With r2SCAN+rVV10, we obtain for the CoAl/Zn0.67Mg0.33O/CoAl stack in short circuit ((0001)-oriented wurtzite film, Al-terminated (001) electrodes) (8 cation planes thick, ordered alloy with zigzag chains of the rarer cation, CsCl-type CoAl strained to fit the film, single domain, at the interface that the polarization points toward) (remark: not checked against measurements; an interface reacted; the film reconstructed here) a number of contacts from film Mg to electrode Al, normalized by interface area of 6.1 per nm², a shortest distance from a film magnesium atom to an electrode aluminum atom of 2.98 Å and a mean contact distance between the film's magnesium and the electrode's aluminum atoms of 3.05 Å.